formula	space group	case	functional	result
alpha-Ta	-	(110) facet, 11.6 Å thick	MS2	electronic DOS in a window of about ±0.2 eV centered on the Fermi energy 1.320 states/eV per atom
SnGeO4	Pnc2	neutral Va(O) (next to 2 Ge and 1 Sn), 24-atom supercell, elemental reference states	PBEsol	ΔE_f 4.13 eV